Task: estimate the r²SCAN result for tetragonal Hg₅Mn₂ in No. 127.
Answer: plasma energy ħω_p 4.29 eV, Fermi velocity vF (rms) 6.36 ×10⁵ m/s, product of resistivity and mean free path 18.3 ×10⁻¹⁶ Ω m², lowest Drude plasma frequency 3.44 eV, maximum plasma energy ħω_p 5.61 eV and ρλ along the most favorable axis 11.5 ×10⁻¹⁶ Ω m²

Task: estimate the r²SCAN result for tetragonal AlCu₂GaLa in No. 119.
Answer: plasma energy ħω_p 5.15 eV, Fermi velocity vF (rms) 5.88 ×10⁵ m/s, product of resistivity and mean free path 11.5 ×10⁻¹⁶ Ω m², lowest Drude plasma frequency 4.04 eV, maximum plasma energy ħω_p 5.62 eV and ρλ along the most favorable axis 9.71 ×10⁻¹⁶ Ω m²

Q: What does r²SCAN give for monoclinic P₄S₃Y₈ in No. 12?
A: The plasma energy ħω_p is 3.04 eV, the Fermi velocity vF (rms) is 4.25 ×10⁵ m/s, the product of resistivity and mean free path is 25.9 ×10⁻¹⁶ Ω m², the lowest Drude plasma frequency is 2.90 eV, the maximum plasma energy ħω_p is 3.17 eV and the ρλ along the most favorable axis is 24.0 ×10⁻¹⁶ Ω m².

Q: What does r²SCAN give for Hf4CoRh3 in I4/mmm?
A: The plasma energy ħω_p is 4.16 eV, the Fermi velocity vF (rms) is 3.92 ×10⁵ m/s, the product of resistivity and mean free path is 12.5 ×10⁻¹⁶ Ω m², the lowest Drude plasma frequency is 3.68 eV, the maximum plasma energy ħω_p is 4.39 eV and the ρλ along the most favorable axis is 11.9 ×10⁻¹⁶ Ω m².

Q: What does r²SCAN give for Cr2Rh6Pt in C2/m?
A: The plasma energy ħω_p is 3.14 eV, the Fermi velocity vF (rms) is 2.25 ×10⁵ m/s, the product of resistivity and mean free path is 12.4 ×10⁻¹⁶ Ω m², the lowest Drude plasma frequency is 2.83 eV, the maximum plasma energy ħω_p is 3.37 eV and the ρλ along the most favorable axis is 10.7 ×10⁻¹⁶ Ω m².

Task: estimate the r²SCAN result for Y6Au5Ga in Immm.
Answer: plasma energy ħω_p 3.98 eV, Fermi velocity vF (rms) 5.22 ×10⁵ m/s, product of resistivity and mean free path 17.1 ×10⁻¹⁶ Ω m², lowest Drude plasma frequency 3.84 eV, maximum plasma energy ħω_p 4.13 eV and ρλ along the most favorable axis 16.0 ×10⁻¹⁶ Ω m²

Task: estimate the r²SCAN result for tetragonal BaRuSn₃ in No. 107.
Answer: plasma energy ħω_p 3.20 eV, Fermi velocity vF (rms) 3.56 ×10⁵ m/s, product of resistivity and mean free path 19.2 ×10⁻¹⁶ Ω m², lowest Drude plasma frequency 2.99 eV, maximum plasma energy ħω_p 3.59 eV and ρλ along the most favorable axis 17.5 ×10⁻¹⁶ Ω m²

Q: What does r²SCAN give for tetragonal B₂Ru₅Sc₂Sn in No. 127?
A: The plasma energy ħω_p is 3.58 eV, the Fermi velocity vF (rms) is 2.85 ×10⁵ m/s, the product of resistivity and mean free path is 13.2 ×10⁻¹⁶ Ω m², the lowest Drude plasma frequency is 2.34 eV, the maximum plasma energy ħω_p is 5.24 eV and the ρλ along the most favorable axis is 7.05 ×10⁻¹⁶ Ω m².

Task: estimate the r²SCAN result for orthorhombic Ni₃Pt in No. 65.
Answer: plasma energy ħω_p 5.79 eV, Fermi velocity vF (rms) 3.50 ×10⁵ m/s, product of resistivity and mean free path 6.69 ×10⁻¹⁶ Ω m², lowest Drude plasma frequency 5.38 eV, maximum plasma energy ħω_p 6.16 eV and ρλ along the most favorable axis 5.95 ×10⁻¹⁶ Ω m²

Task: estimate the r²SCAN result for tetragonal FeNbPd₆ in No. 123.
Answer: plasma energy ħω_p 2.10 eV, Fermi velocity vF (rms) 2.77 ×10⁵ m/s, product of resistivity and mean free path 34.8 ×10⁻¹⁶ Ω m², lowest Drude plasma frequency 2.07 eV, maximum plasma energy ħω_p 2.16 eV and ρλ along the most favorable axis 29.7 ×10⁻¹⁶ Ω m²

Q: What does r²SCAN give for tetragonal MgNiZn in No. 107?
A: The plasma energy ħω_p is 6.01 eV, the Fermi velocity vF (rms) is 6.68 ×10⁵ m/s, the product of resistivity and mean free path is 9.34 ×10⁻¹⁶ Ω m², the lowest Drude plasma frequency is 5.64 eV, the maximum plasma energy ħω_p is 6.19 eV and the ρλ along the most favorable axis is 8.34 ×10⁻¹⁶ Ω m².

Q: What does r²SCAN give for tetragonal Nb₅Si₄ in No. 92?
A: The plasma energy ħω_p is 2.63 eV, the Fermi velocity vF (rms) is 2.71 ×10⁵ m/s, the product of resistivity and mean free path is 20.7 ×10⁻¹⁶ Ω m², the lowest Drude plasma frequency is 2.08 eV, the maximum plasma energy ħω_p is 2.87 eV and the ρλ along the most favorable axis is 18.0 ×10⁻¹⁶ Ω m².